formula & symmetry & functional & magnetic moment [Bohr magnetons per atom] \\
\hline
AuLaO$_2$ & R-3m, rhombohedral & hybrid DFT (HSE06) & 0.0 \\